Relaxed structures from a DFT study of these cases:
- N on Si's site with added H near the interface of Si3N4 on Si(001)
- N on Si's site near the interface of Si3N4 on Si(001)

They can include metastable forms and reference structures, such as a clean host or a free molecule. Learned potentials proposed many of the starting structures, and made any amorphous part.

A periodic cell (H19N73Si162, charge -1, net moment 1 μB), relaxed in r2SCAN:
254
Lattice="11.5491 0 0 0 11.5491 0 0.5542 0.4135 28.1478" pbc="T T T"
N 6.86 3.54 0.019
Si 6.559 8.96 0.036
N 11.399 5.043 0.097
N 6.548 10.647 0.111
H 0.112 6.003 0.288
N 4.037 3.942 0.455
N 4.155 0.24 0.568
Si 9.715 0.464 0.791
Si 9.918 4.571 0.979
Si 9.722 8.477 0.954
Si 2.481 3.464 1.143
Si 5.641 3.803 1.206
Si 2.548 11.524 1.231
Si 2.829 7.718 1.331
Si 5.644 11.421 1.406
Si 5.224 7.831 1.544
Si 9.977 2.37 2.214
Si 2.142 5.659 2.356
Si 9.782 6.396 2.378
Si 5.899 5.805 2.509
Si 9.652 10.203 2.478
Si 6.002 1.918 2.571
Si 2.184 9.634 2.574
Si 2.281 1.805 2.704
Si 5.732 9.678 2.921
Si 8.05 2.149 3.721
Si 0.2 6.045 3.707
Si 0.215 2.136 3.788
Si 7.891 6.036 3.775
Si 0.122 9.867 3.767
Si 3.99 5.757 3.9
Si 7.845 9.835 3.944
Si 4.164 1.916 4.058
Si 3.864 9.715 4.224
Si 0.21 4.091 5.117
Si 7.957 4.059 5.119
Si 0.196 0.205 5.195
Si 7.923 0.251 5.223
Si 0.201 7.91 5.151
Si 7.883 7.874 5.24
Si 4.081 3.909 5.315
Si 3.988 7.682 5.335
Si 4.037 0.101 5.496
Si 9.857 4.03 6.52
Si 9.841 0.153 6.599
Si 2.095 4.004 6.574
Si 6.061 4 6.577
Si 2.058 7.817 6.628
Si 5.979 7.811 6.617
Si 9.841 7.839 6.555
Si 2.047 0.173 6.694
Si 6.049 0.154 6.688
Si 9.854 2.118 7.92
Si 9.849 5.923 7.931
Si 2.08 2.12 7.996
Si 6.028 2.105 7.993
Si 2.097 5.899 7.979
Si 6.038 5.899 7.981
Si 2.114 9.737 7.988
Si 6.031 9.729 7.992
Si 9.851 9.744 7.957
Si 4.057 2.106 9.302
Si 7.964 2.096 9.332
Si 0.186 5.893 9.339
Si 4.073 5.917 9.289
Si 4.076 9.733 9.314
Si 11.726 2.108 9.357
Si 7.963 5.894 9.352
Si 0.211 9.715 9.362
Si 7.948 9.711 9.365
Si 0.221 11.687 10.648
Si 4.079 11.684 10.61
Si 4.085 4.026 10.676
Si 11.741 4.02 10.742
Si 4.071 7.802 10.707
Si 11.754 7.777 10.746
Si 7.987 11.695 10.652
Si 7.99 3.988 10.751
Si 7.938 7.785 10.761
Si 6.023 0.18 11.931
Si 6.012 4.027 12.045
Si 2.165 4.069 12.033
Si 9.893 11.635 12.048
Si 2.164 11.71 11.97
Si 2.15 7.785 12.097
Si 5.98 7.787 12.112
Si 9.892 3.889 12.185
Si 9.851 7.74 12.153
Si 2.321 2.124 13.269
Si 6.074 2.074 13.327
Si 2.088 9.782 13.325
Si 6.026 9.832 13.29
Si 9.861 9.718 13.434
Si 10.148 1.903 13.499
Si 9.822 5.814 13.566
Si 2.181 5.879 13.565
Si 5.95 5.859 13.558
Si 8.052 1.924 14.549
Si 4.064 9.999 14.526
Si 4.175 2.226 14.706
Si 7.898 9.721 14.713
Si 11.777 9.61 14.803
Si 0.761 1.719 14.904
Si 11.776 5.721 14.903
Si 7.864 5.783 14.953
Si 4.068 5.896 15.071
Si 3.68 0.329 15.927
Si 4.103 8.188 15.914
N 1.824 0.627 15.984
Si 7.913 11.673 16.012
Si 7.92 3.646 16.094
Si 11.771 3.658 16.08
Si 11.794 7.692 16.177
Si 7.773 7.841 16.16
Si 4.015 3.815 16.53
Si 0.668 11.05 16.653
H 9.789 9.711 17.09
Si 2.235 8.52 17.244
Si 9.908 0.551 17.323
Si 9.86 3.059 17.302
Si 9.758 8.221 17.326
Si 5.872 11.71 17.333
Si 5.862 8.522 17.425
Si 6.159 3.202 17.619
Si 1.802 3.472 17.76
N 1.596 10.097 17.914
H 2.108 1.186 18.146
N 5.939 10.134 18.138
N 6.205 1.537 18.442
N 2.775 7.423 18.495
N 1.626 1.931 18.637
N 5.655 7.37 18.711
H 6.379 6.658 18.757
N 9.805 3.989 18.867
N 6.629 4.328 18.927
H 11.597 7.307 18.925
H 6.651 10.127 18.879
N 1.288 4.678 18.965
N 3.987 5.12 19.447
Si 4.178 6.846 19.373
Si 1.385 7.391 19.525
Si 9.893 11.188 19.512
Si 8.212 4.061 19.645
Si 9.753 8.74 19.637
N 11.051 9.901 19.655
Si 1.187 10.178 19.661
Si 11.306 4.318 19.767
Si 0.762 1.457 20.083
N 8.654 10.107 20.14
Si 6.378 1.69 20.194
Si 5.346 4.313 20.171
N 10.657 0.918 20.323
Si 2.43 4.973 20.288
N 1.786 8.841 20.432
H 10.029 1.704 20.463
N 7.798 2.617 20.603
N 5.079 2.722 20.694
N 0.472 3.015 20.689
N 1.617 11.571 20.683
N 1.744 6.436 20.848
H 3.987 10.251 20.862
N 9.207 7.779 20.994
N 8.362 5.054 21.062
H 6.046 8.621 21.127
N 4.18 7.209 21.163
N 10.918 5.144 21.277
N 5.958 0.576 21.5
Si 2.623 7.826 21.494
H 6.497 5.802 21.584
Si 8.282 9.23 21.608
N 5.762 5.109 21.659
Si 9.538 6.178 21.671
N 3.056 4.424 21.82
N 6.562 9.219 21.773
N 3.957 10.413 21.87
Si 8.257 3.605 21.979
Si 4.853 1.815 22.142
Si 11.212 3.565 22.06
Si 4.271 5.737 22.198
Si 2.616 11.498 22.162
N 3.13 1.603 22.342
Si 5.663 10.595 22.292
N 9.756 2.827 22.382
H 11.551 8.815 22.464
Si 2.473 3.141 22.823
H 10.985 11.624 22.786
N 11.284 8.01 23.019
N 2.398 8.136 23.081
N 0.79 3.087 23.223
N 8.931 9.562 23.231
N 9.261 6.441 23.412
N 7.954 3.832 23.703
N 8.2 0.971 23.849
N 5.411 2.051 23.804
Si 9.796 8.108 23.811
N 2.063 10.877 23.763
N 10.864 11.554 23.797
Si 9.08 2.446 23.897
N 4.2 5.98 23.908
Si 1.094 7.467 23.886
N 6.026 10.852 24.001
N 1.34 5.827 24.087
H 4.405 7.952 24.238
Si 9.204 11.104 24.166
Si 2.648 9.294 24.29
Si 6.566 0.909 24.435
N 3.061 3.554 24.364
H 0.574 5.325 24.526
Si 8.367 5.348 24.47
Si 2.806 5.23 24.735
N 4.277 8.856 24.683
Si 0.777 11.568 24.75
Si 11.964 2.77 24.84
N 7.021 6.323 24.882
Si 5.474 5.664 25.009
N 10.255 2.538 25.067
Si 4.444 2.818 25.055
N 1.391 8.465 25.291
Si 5.539 9.793 25.28
N 1.275 1.508 25.527
N 10.087 8.416 25.537
N 5.222 4.159 25.778
N 8.796 10.856 25.846
N 11.928 4.106 25.908
N 9.098 4.913 26.002
N 11.88 10.736 26.126
N 6.567 1.033 26.183
Si 10.285 3.748 26.244
Si 11.654 9.056 26.235
N 3.912 1.751 26.306
N 6.972 8.856 26.278
Si 8.811 9.242 26.341
Si 6.753 7.093 26.44
N 2.801 5.352 26.481
N 4.738 10.601 26.52
N 5.176 6.538 26.568
Si 2.294 1.731 26.932
Si 7.993 0.404 27.023
Si 5.028 0.657 26.994
H 4.024 10.062 26.993
Si 4.43 5.076 27.064
Si 1.408 4.59 27.16
H 10.221 3.271 27.623
Si 8.576 5.102 27.675
N 7.776 6.598 27.686
Si 11.994 11.087 27.807
N 9.028 1.333 27.902
N 2.049 3.193 27.936
H 2.995 8.308 28.048
N 11.603 9.259 28.004
N 2.035 11.892 27.986
H 7.76 2.988 28.112
H 8.372 7.328 28.067
N 8.843 9.014 28.053

A periodic cell (H19N73Si162, charge -1, net moment 1 μB), relaxed in r2SCAN:
254
Lattice="11.5491 0 0 0 11.5491 0 0.5542 0.4135 28.1478" pbc="T T T"
N 6.86 3.542 0.02
Si 6.559 8.963 0.035
N 11.399 5.047 0.095
N 6.549 10.651 0.111
H 0.107 6.009 0.28
N 4.037 3.947 0.451
N 4.156 0.246 0.566
Si 9.716 0.468 0.788
Si 9.92 4.574 0.98
Si 9.725 8.48 0.952
Si 2.482 3.469 1.14
Si 5.639 3.806 1.205
Si 2.549 11.528 1.229
Si 2.831 7.721 1.33
Si 5.645 11.425 1.404
Si 5.226 7.835 1.544
Si 9.979 2.372 2.214
Si 2.143 5.661 2.354
Si 9.784 6.399 2.379
Si 5.9 5.807 2.509
Si 9.655 10.206 2.477
Si 6.003 1.922 2.57
Si 2.186 9.637 2.573
Si 2.281 1.808 2.7
Si 5.735 9.681 2.921
Si 8.052 2.151 3.722
Si 0.202 6.046 3.708
Si 0.218 2.137 3.787
Si 7.893 6.038 3.776
Si 0.124 9.868 3.767
Si 3.99 5.757 3.898
Si 7.849 9.836 3.944
Si 4.164 1.916 4.055
Si 3.867 9.715 4.223
Si 0.214 4.091 5.116
Si 7.96 4.06 5.122
Si 0.198 0.206 5.195
Si 7.925 0.252 5.224
Si 0.203 7.911 5.151
Si 7.886 7.875 5.241
Si 4.082 3.908 5.311
Si 3.99 7.681 5.334
Si 4.038 0.102 5.494
Si 9.863 4.03 6.522
Si 9.844 0.154 6.6
Si 2.098 4.003 6.574
Si 6.059 3.998 6.575
Si 2.06 7.817 6.628
Si 5.981 7.81 6.617
Si 9.844 7.837 6.557
Si 2.049 0.173 6.694
Si 6.049 0.155 6.686
Si 9.858 2.118 7.922
Si 9.864 5.919 7.937
Si 2.084 2.119 7.997
Si 6.025 2.104 7.994
Si 2.105 5.898 7.977
Si 6.042 5.896 7.979
Si 2.113 9.738 7.988
Si 6.022 9.73 7.989
Si 9.851 9.744 7.957
Si 4.057 2.107 9.309
Si 7.964 2.092 9.329
Si 0.205 5.893 9.349
Si 4.079 5.926 9.288
Si 7.97 5.879 9.346
Si 4.071 9.739 9.32
Si 0.183 2.107 9.36
Si 0.212 9.713 9.363
Si 7.939 9.705 9.355
Si 0.219 11.683 10.648
Si 4.066 11.687 10.624
Si 7.968 11.688 10.641
Si 4.099 4.036 10.671
Si 4.069 7.808 10.713
Si 7.939 7.773 10.739
Si 0.224 4.015 10.751
Si 7.992 3.977 10.758
Si 0.224 7.78 10.755
Si 6.014 0.18 11.938
Si 2.201 4.074 12.048
Si 9.876 11.614 12.025
Si 2.149 11.716 11.99
Si 6.012 4.021 12.055
Si 9.848 7.733 12.126
Si 2.162 7.811 12.129
Si 5.992 7.771 12.096
Si 9.909 3.904 12.175
Si 2.296 2.123 13.294
Si 6.019 2.071 13.347
Si 6.052 9.81 13.267
Si 9.86 9.697 13.41
Si 2.091 9.813 13.376
Si 10.072 1.897 13.458
Si 9.818 5.826 13.556
Si 2.185 5.891 13.579
Si 5.943 5.856 13.56
Si 4.115 9.975 14.526
Si 8.006 1.917 14.558
Si 7.913 9.694 14.704
Si 0.587 1.882 14.81
Si 4.13 2.164 14.779
Si 11.744 9.598 14.806
Si 7.863 5.77 14.941
Si 11.759 5.779 14.902
Si 4.07 5.892 15.09
N 1.33 0.767 15.85
Si 4.12 8.189 15.937
Si 7.998 11.647 16.001
Si 4.123 11.769 16.03
Si 7.915 3.645 16.096
Si 11.718 3.757 16.088
Si 11.786 7.719 16.185
Si 7.786 7.814 16.153
Si 4.005 3.801 16.549
Si 0.513 11.08 16.63
H 9.737 9.704 17.123
Si 2.228 8.579 17.229
Si 9.847 3.066 17.316
Si 9.749 8.213 17.343
Si 9.874 0.545 17.37
Si 5.902 8.505 17.437
Si 6.084 11.665 17.371
Si 6.166 3.193 17.628
Si 1.779 3.467 17.738
N 1.543 10.155 17.878
H 2.02 1.177 18.067
N 6.072 10.097 18.174
N 6.272 1.53 18.451
N 2.779 7.453 18.47
N 1.589 1.926 18.604
N 5.667 7.348 18.71
H 6.37 6.615 18.752
N 9.793 3.995 18.88
N 6.628 4.327 18.932
H 11.599 7.321 18.903
H 6.787 10.047 18.911
N 1.279 4.678 18.953
N 3.98 5.129 19.436
Si 4.174 6.855 19.359
Si 1.389 7.409 19.497
Si 9.868 11.19 19.54
Si 1.169 10.199 19.639
Si 8.207 4.066 19.662
Si 9.743 8.74 19.655
N 11.034 9.906 19.67
Si 11.301 4.324 19.766
Si 0.749 1.462 20.068
Si 6.393 1.691 20.202
Si 5.336 4.314 20.166
N 8.638 10.101 20.166
N 10.644 0.923 20.336
Si 2.422 4.984 20.272
N 1.79 8.861 20.401
H 10.018 1.71 20.473
N 7.799 2.626 20.623
N 5.079 2.717 20.681
N 0.469 3.018 20.682
N 1.609 11.583 20.673
N 1.74 6.454 20.822
H 3.987 10.266 20.853
N 9.199 7.777 21.011
N 8.357 5.061 21.078
N 4.174 7.221 21.151
H 6.029 8.608 21.154
N 10.919 5.148 21.279
N 5.962 0.578 21.503
Si 2.617 7.845 21.473
H 6.494 5.796 21.578
Si 8.269 9.22 21.629
N 5.75 5.113 21.652
Si 9.54 6.179 21.682
N 3.046 4.437 21.809
N 6.549 9.212 21.792
N 3.951 10.424 21.862
Si 8.257 3.612 21.994
Si 4.851 1.816 22.135
Si 11.214 3.567 22.057
Si 2.608 11.508 22.15
Si 4.263 5.75 22.188
N 3.129 1.611 22.334
Si 5.657 10.597 22.294
N 9.758 2.837 22.392
H 11.541 8.824 22.463
Si 2.472 3.149 22.813
H 10.979 11.631 22.785
N 11.279 8.015 23.016
N 2.391 8.149 23.063
N 0.792 3.09 23.219
N 8.924 9.559 23.245
N 9.268 6.438 23.424
N 7.952 3.832 23.716
N 5.409 2.056 23.799
Si 9.797 8.108 23.818
N 2.06 10.886 23.753
N 10.861 11.558 23.797
N 8.201 0.973 23.851
Si 9.082 2.447 23.904
N 4.199 5.991 23.902
Si 1.094 7.475 23.875
N 6.022 10.859 24.002
N 1.341 5.835 24.078
H 4.4 7.957 24.234
Si 9.202 11.106 24.169
Si 2.645 9.303 24.276
Si 6.564 0.914 24.433
N 3.063 3.562 24.355
H 0.573 5.334 24.515
Si 8.369 5.349 24.478
Si 2.806 5.238 24.728
N 4.273 8.864 24.675
Si 0.777 11.574 24.746
Si 11.966 2.776 24.837
N 7.023 6.326 24.883
Si 4.443 2.825 25.049
Si 5.472 5.672 25.003
N 10.257 2.538 25.073
N 1.392 8.471 25.28
Si 5.535 9.798 25.278
N 1.277 1.514 25.524
N 10.09 8.419 25.542
N 5.221 4.166 25.772
N 8.798 10.86 25.85
N 11.93 4.113 25.903
N 9.1 4.914 26.01
N 11.884 10.74 26.123
N 6.567 1.037 26.182
Si 10.29 3.751 26.247
Si 11.658 9.06 26.232
N 3.913 1.757 26.303
N 6.973 8.859 26.278
Si 8.813 9.245 26.343
Si 6.753 7.096 26.44
N 2.8 5.358 26.475
N 4.737 10.605 26.521
N 5.174 6.545 26.564
Si 2.295 1.736 26.929
Si 7.992 0.409 27.023
Si 5.028 0.662 26.991
H 4.019 10.068 26.99
Si 4.43 5.082 27.059
Si 1.409 4.596 27.155
H 10.235 3.277 27.628
Si 8.576 5.106 27.68
N 7.773 6.601 27.687
Si 11.995 11.092 27.803
N 9.027 1.339 27.903
N 2.049 3.199 27.933
H 2.997 8.31 28.048
N 11.606 9.264 28.002
N 2.036 11.897 27.985
H 7.761 2.99 28.115
H 8.368 7.331 28.069
N 8.843 9.016 28.054

A periodic cell (H19N73Si162, charge -2), relaxed in r2SCAN:
254
Lattice="11.5491 0 0 0 11.5491 0 0.5542 0.4135 28.1478" pbc="T T T"
N 6.851 3.547 0.007
Si 6.558 8.96 0.044
N 11.385 5.045 0.09
N 6.539 10.647 0.107
H 0.119 5.991 0.314
N 4.031 3.939 0.454
N 4.146 0.227 0.564
Si 9.704 0.461 0.799
Si 9.909 4.572 0.986
Si 9.719 8.477 0.955
Si 2.474 3.466 1.151
Si 5.637 3.8 1.208
Si 2.537 11.518 1.234
Si 2.823 7.714 1.333
Si 5.634 11.415 1.411
Si 5.217 7.823 1.543
Si 9.969 2.37 2.217
Si 2.135 5.655 2.362
Si 9.773 6.397 2.384
Si 5.893 5.797 2.516
Si 9.641 10.2 2.483
Si 5.993 1.912 2.57
Si 2.168 9.625 2.575
Si 2.269 1.798 2.701
Si 5.723 9.666 2.924
Si 8.04 2.134 3.719
Si 0.189 6.027 3.714
Si 0.204 2.12 3.788
Si 7.883 6.022 3.782
Si 0.107 9.849 3.774
Si 3.979 5.747 3.905
Si 7.834 9.811 3.952
Si 4.15 1.904 4.053
Si 3.85 9.695 4.225
Si 7.952 4.038 5.125
Si 0.204 4.071 5.122
Si 0.182 0.19 5.201
Si 7.911 0.234 5.226
Si 0.187 7.889 5.165
Si 4.069 3.893 5.32
Si 7.863 7.849 5.265
Si 3.966 7.665 5.351
Si 4.022 0.085 5.493
Si 9.852 3.999 6.528
Si 9.827 0.129 6.605
Si 2.084 3.974 6.587
Si 6.051 3.973 6.58
Si 2.035 7.786 6.649
Si 5.949 7.778 6.644
Si 9.828 7.806 6.574
Si 2.033 0.146 6.698
Si 6.032 0.133 6.689
Si 9.845 2.09 7.929
Si 9.84 5.881 7.947
Si 2.073 2.09 8.006
Si 6.008 2.082 7.998
Si 2.084 5.864 7.994
Si 6.012 5.851 7.998
Si 2.093 9.714 7.996
Si 6.003 9.71 7.996
Si 9.83 9.722 7.957
Si 4.043 2.066 9.321
Si 7.949 2.077 9.336
Si 4.044 5.831 9.318
Si 4.047 9.703 9.328
Si 11.718 2.069 9.372
Si 11.73 5.844 9.363
Si 7.946 5.873 9.362
Si 0.188 9.687 9.369
Si 7.923 9.69 9.364
Si 4.048 11.656 10.639
Si 0.215 7.742 10.745
Si 4.101 7.746 10.676
Si 7.951 11.67 10.65
Si 11.751 11.653 10.668
Si 4.002 3.941 10.754
Si 7.925 3.967 10.765
Si 11.733 3.965 10.78
Si 7.953 7.77 10.773
Si 5.995 11.71 11.944
Si 2.194 7.665 12.039
Si 2.13 11.637 12.006
Si 9.857 11.608 12.04
Si 5.95 3.994 12.072
Si 5.993 7.761 12.103
Si 2.087 3.884 12.184
Si 9.838 3.938 12.163
Si 9.875 7.768 12.166
Si 2.238 9.649 13.237
Si 6.117 9.8 13.275
Si 9.864 1.936 13.428
Si 5.867 2.048 13.352
Si 2.06 1.906 13.528
Si 9.977 9.742 13.48
Si 2.173 5.814 13.567
Si 5.929 5.846 13.552
Si 9.804 5.846 13.565
Si 4.167 9.938 14.513
Si 7.838 1.954 14.574
Si 0.478 9.583 14.748
Si 7.98 9.737 14.714
Si 4.013 2.086 14.837
Si 7.837 5.817 14.939
Si 11.764 5.797 14.895
Si 11.675 1.801 14.965
Si 4.06 5.853 15.077
Si 4.164 8.142 15.92
Si 7.937 11.692 16.013
Si 7.851 3.715 16.088
Si 11.705 3.798 16.118
Si 3.845 11.691 16.083
Si 11.865 7.735 16.183
Si 7.811 7.86 16.16
N 11.551 0.645 16.363
Si 1.371 11.058 16.441
Si 3.987 3.78 16.551
H 9.815 9.775 17.046
Si 9.936 0.756 17.21
Si 9.789 3.207 17.296
Si 9.809 8.288 17.274
Si 2.317 8.496 17.254
Si 5.913 8.496 17.449
Si 5.965 11.67 17.369
Si 6.133 3.203 17.629
Si 1.807 3.507 17.745
N 1.766 10.1 17.92
N 6.013 10.1 18.182
H 2.342 1.263 18.261
N 6.233 1.533 18.454
N 2.807 7.414 18.52
N 1.711 1.966 18.635
H 6.379 6.595 18.744
N 5.691 7.343 18.738
N 9.769 4.072 18.883
N 6.601 4.341 18.937
H 11.607 7.324 18.922
H 6.774 10.08 18.874
N 1.272 4.709 18.954
Si 4.201 6.838 19.394
Si 9.981 11.221 19.396
N 3.977 5.118 19.46
Si 1.398 7.402 19.522
N 11.126 9.933 19.544
Si 9.82 8.768 19.582
Si 1.26 10.199 19.624
Si 8.184 4.107 19.657
Si 11.291 4.353 19.761
Si 0.808 1.485 20.059
N 8.736 10.151 20.065
Si 6.388 1.705 20.201
Si 5.329 4.309 20.183
N 10.702 0.94 20.256
Si 2.416 4.981 20.291
H 10.07 1.721 20.399
N 1.793 8.852 20.435
N 7.792 2.656 20.609
N 5.071 2.717 20.693
N 0.472 3.039 20.668
N 1.661 11.593 20.661
N 1.738 6.447 20.851
H 4.009 10.259 20.857
N 9.259 7.821 20.953
H 6.126 8.706 21.012
N 8.348 5.097 21.074
N 4.183 7.207 21.176
N 10.913 5.16 21.28
N 5.978 0.594 21.508
Si 2.627 7.831 21.494
H 6.489 5.789 21.597
Si 8.342 9.285 21.55
N 5.751 5.1 21.672
Si 9.544 6.214 21.66
N 6.618 9.268 21.706
N 3.045 4.43 21.823
N 3.982 10.422 21.865
Si 8.262 3.636 21.981
Si 11.215 3.576 22.05
Si 4.86 1.821 22.149
Si 4.265 5.738 22.207
Si 2.635 11.503 22.159
N 3.138 1.609 22.35
Si 5.692 10.606 22.279
N 9.757 2.842 22.372
H 11.57 8.82 22.456
Si 2.475 3.145 22.828
H 10.997 11.631 22.781
N 11.291 8.021 23.015
N 2.4 8.142 23.081
N 0.79 3.089 23.213
N 8.955 9.596 23.194
N 9.252 6.476 23.399
N 7.962 3.853 23.701
N 8.204 0.988 23.845
N 5.414 2.056 23.809
Si 9.8 8.136 23.797
N 2.07 10.881 23.755
N 10.873 11.574 23.793
Si 9.082 2.462 23.89
N 4.194 5.984 23.915
Si 1.096 7.475 23.887
N 6.044 10.849 23.992
N 1.338 5.834 24.09
H 4.41 7.954 24.227
Si 9.211 11.122 24.158
Si 2.653 9.299 24.289
Si 6.571 0.911 24.435
N 3.061 3.559 24.367
H 0.573 5.337 24.537
Si 8.37 5.372 24.465
Si 2.803 5.235 24.742
N 4.285 8.858 24.672
Si 0.785 11.577 24.748
Si 11.964 2.776 24.835
N 7.016 6.332 24.877
Si 5.471 5.668 25.013
N 10.255 2.55 25.059
Si 4.443 2.821 25.061
N 1.392 8.474 25.289
Si 5.548 9.794 25.274
N 1.28 1.517 25.52
N 10.084 8.434 25.522
N 5.22 4.163 25.78
N 8.791 10.863 25.833
N 11.93 4.112 25.903
N 9.103 4.931 25.994
N 11.88 10.745 26.122
N 6.564 1.033 26.18
Si 10.285 3.761 26.238
Si 11.653 9.067 26.232
N 3.911 1.752 26.307
N 6.971 8.861 26.265
Si 8.806 9.25 26.336
Si 6.749 7.101 26.439
N 2.798 5.358 26.485
N 4.73 10.604 26.501
N 5.174 6.54 26.568
Si 2.292 1.734 26.934
Si 7.989 0.406 27.024
Si 5.024 0.654 26.995
H 4.033 10.056 26.987
Si 4.428 5.079 27.07
Si 1.404 4.592 27.164
H 10.211 3.273 27.612
Si 8.574 5.108 27.675
N 7.776 6.605 27.678
Si 11.987 11.092 27.809
N 9.029 1.333 27.894
N 2.047 3.195 27.931
H 2.985 8.302 28.05
N 8.841 9.02 28.044
N 11.595 9.262 27.997
N 2.03 11.893 27.98
H 7.753 2.995 28.103
H 8.371 7.333 28.063
